[transition-state theory with Eckart tunneling on PW6B95-D3(BJ)//ωB97X-D3(BJ)] the gas-phase oxidative addition Rh(CH2CHCH2)(CO)2 + H2 → RhH2(CH2CHCH2)(CO)2 (remark: the same calculation in ωB97M-V missed its lab check on rates; may be far slower at low pressure): base-10 logarithm of the limiting high-pressure rate constant k∞ in cm³ molecule⁻¹ s⁻¹ at 100 °C = -20.6, base-10 logarithm of the limiting high-pressure rate constant k∞ in cm³ molecule⁻¹ s⁻¹ at 200 °C = -18.8, base-10 logarithm of the limiting high-pressure rate constant k∞ in cm³ molecule⁻¹ s⁻¹ at 300 °C = -17.6, base-10 logarithm of the limiting high-pressure rate constant k∞ in cm³ molecule⁻¹ s⁻¹ at 400 °C = -16.7
[DFT (r2SCAN)] HfO2 (polar orthorhombic Pca2₁) doped with Ca on 6.25% of the cation sublattice and charge-balanced by vacancies on 3.12% of O sites, film orientation (001), biaxial strain 0%, alloy model: one Hf30Ca2O62 SQS, domain state: single, tensor axes: 1 = long axis, 3 = P direction from the fluorite reference (remark: not checked against measurements): piezoelectric tensor component e33 = -1.06 C/m², piezoelectric tensor component e31 = -1.38 C/m², piezoelectric tensor component e32 = -1.40 C/m², piezoelectric tensor component e15 = -0.25 C/m², piezoelectric tensor component e24 = 0.51 C/m²
[scalar-relativistic r2SCAN] Zr–Re pair (neutral atoms, isolated), lowest-lying state found, rV(r)/(Z_1Z_2) in atomic units (remark: not checked against measurements): screening function χ at an internuclear separation of 0.8 Å = 0.0113, screening function χ at an internuclear separation of 0.9 Å = 0.00761, screening function χ at an internuclear separation of 1 Å = 0.00506
[HSE06 + Boltzmann transport with a constant mean free path] MoSi2-type Ti2Pd [I4/mmm], r2SCAN structure (remark: the same calculation in r2SCAN missed its lab check): ordinary Hall coefficient for B ∥ a and ωcτ ≪ 1 at 295 K (RH < 0 for electrons) = 0.977 ×10⁻¹⁰ m³/C, initial slope dρ_H/dB of the ordinary Hall resistivity at 295 K for B ∥ c (negative if electron-like) = -0.244 ×10⁻¹⁰ m³/C, directional mean of the ordinary Hall coefficient for ωcτ ≪ 1 at 295 K (RH < 0 for electrons) = 0.570 ×10⁻¹⁰ m³/C
[DFT-PBEsol] osbornite (TiN), substitutional phosphorus on the titanium site (P_Ti) (remark: not checked against measurements): relaxation volume = -1.9 Å³, formation energy sensitivity to equibiaxial tensile strain in the (001) plane, ∂E_form/∂ε = 57 meV/%, slope of defect formation energy vs. axial tensile strain, uniaxial stress in the [100] direction = 24 meV/%
[rev-vdW-DF2] CH2C(O)CCO* → CHC(O)CCO* + H* on Ir(211): C–H distance in the transition state, breaking bond = 1.48 Å, ν‡ (magnitude of the imaginary frequency, fixed slab) = 742 cm⁻¹, q_Bader(ads) at the TS = -0.60 e, E_ZPE(TS) − E_ZPE(IS) = -0.15 eV
[r2SCAN-D4//PBE0-D3(BJ)] the gas-phase reaction CH2Cl2 → CHCl2 + H: DH_298 (bond dissociation enthalpy) = 376.1 kJ mol⁻¹
[LAK on r2SCAN geometries] amorphous In-Ga-Zn-O (In:Ga:Zn = 5:1:6), In atom (neighbours O at 2.09, 2.24, 2.26, 2.31 and 2.36 Å; nearest metal In at 3.26 Å; 2.0 Å from the defect) with the most spin in its sphere at an O vacancy (charge +1; the missing O was bonded to 2 In and 2 Zn; nearest metals In at 2.0 Å, Zn at 2.0 Å, In at 2.5 Å, Zn at 2.7 Å and Zn at 3.1 Å) (remark: a learned potential made the glass; it may ionize in a larger cell; this form is never the stable one in HSE06): s-orbital spin population in the atom's PAW sphere = 0.105 electrons, p contribution to the atom's net spin in its projector augmented-wave (PAW) sphere = 0.049 electrons, d-orbital spin population in the atom's PAW sphere = 0.001 electrons
[transition-state theory on ωB97M-V//r2SCAN+rVV10] amorphous TiO2 surface with an OH density of 4.1 nm⁻², trimethoxy(propyl)silane adsorbed, slab cell with a surface area of 1.46 nm² (remark: not checked against measurements; one patch of a glass that a learned potential made): Arrhenius activation energy of molecular desorption at 250 °C = 1.32 eV, log10 of the rate constant for non-dissociative desorption in s⁻¹ at 150 °C = 4.7, log10 of the rate constant for non-dissociative desorption in s⁻¹ at 250 °C = 7.7, log10 of the rate constant for non-dissociative desorption in s⁻¹ at 350 °C = 9.7, log10 of the rate constant for non-dissociative desorption in s⁻¹ at 450 °C = 11.2
[ωB97M-V/SMD//B3LYP-D4] the second intermediate in the aqueous cleavage of the Ge-O bond of GeF3-OSiH3 (a cluster model of SiGe's oxide) by HF with H3O⁺, 3 further explicit waters, etchant at 1 mol/L, its parts already together, associative path; at this point: adduct: WBI(Ge–O_leaving) = 0.59, net atomic charge of the germanium centre from intrinsic atomic orbitals = 1.85 e, leaving-oxygen IAO charge = -0.93 e
[PBEsol + Boltzmann transport with a constant mean free path] Rh2YGe2 [I4/mmm, No. 139], r2SCAN lattice parameters and atomic positions (remark: the same calculation in r2SCAN missed its lab check; a component's sign depends on the scattering that is assumed): ordinary Hall coefficient for B ∥ a and ωcτ ≪ 1 at 295 K (RH < 0 for electrons) = 4.39 ×10⁻¹⁰ m³/C, initial slope dρ_H/dB of the ordinary Hall resistivity at 295 K for B ∥ c (negative if electron-like) = -1.93 ×10⁻¹⁰ m³/C, directional mean of the ordinary Hall coefficient for ωcτ ≪ 1 at 295 K (RH < 0 for electrons) = 2.29 ×10⁻¹⁰ m³/C
[DLPNO-CCSD(T)/CBS//B3LYP-D4 plus ωB97M-V/SMD solvation] aqueous reaction H3PO4 + Al(OH)2(NHAl(OH)2(H2O))(H2O) → P(O)(OH)2(OAl(OH)2(H2O)) + Al(OH)2(NH2)(H2O), undissociated species, c = 1 mol/L, pure H2O as implicit solvent only (remark: checked against only a few measurements): Gibbs free energy of reaction at 25 °C = -77.5 kJ mol⁻¹
[ωB97X-D3(BJ)] gaseous SiHF2Cl, name: chlorodifluorosilane: Si-H internuclear distance = 1.462 Å, central atom–ligand distance d(Si–F) = 1.582 Å, Si-Cl internuclear distance = 2.018 Å, θ(Cl–Si–F) = 109 °, θ(Cl–Si–H) = 112 °, fluorine–silicon–fluorine angle = 108 °
[r2SCAN+SOC] B2 BePd [Pm-3m, No. 221], r2SCAN lattice parameters and atomic positions (remark: the lattice has imaginary phonons at 295 K in one or more functionals): average carrier speed at the Fermi level = 8.59 ×10⁵ m/s
[DFT (r2SCAN)] face-centered cubic Rh, substitutional cadmium dopant (Cd_Rh) (remark: the same calculation in PBEsol missed its lab check): relaxation volume = 4.8 Å³, formation energy sensitivity to equibiaxial tensile strain in the (111) plane, ∂E_form/∂ε = -123 meV/%, slope of defect formation energy vs. axial tensile strain, uniaxial stress in the [100] direction = -32 meV/%
[RPBE//rev-vdW-DF2] the reaction Ru(CH2CHCH2)2(cod)* → Ru(CH2CHCH2)(CH2CHCH)(cod)* + H* on Ru(0001), cod: 1,5-cyclooctadiene (remark: it probably has a faster way to split; the reactant is unbound in this method, so this means little): activation energy from the adsorbed reactant = 0.24 eV